Simulation summary

crystal	method	remark	diffusion barrier of interstitial B along [1-10] [eV]	diffusion barrier of interstitial B along [22-1] [eV]
B transport along the Σ9 (114)[1-10] symmetric tilt GB in bcc W	r²SCAN	this method missed its lab check	2.18	4.43